## NbIr (P4/mmm), Rh substituting for Nb, 12.5% Rh
rev-vdW-DF2 results
density of states N(E) averaged over approximately EF ± 0.4 eV: 0.803 states/eV per atom

## HfZrCS (P63mc), neutral Hf vacancy, 32-atom cell
MS-PBEl results
density of states N(E) averaged over approximately EF ± 0.4 eV: 0.243 states/eV per atom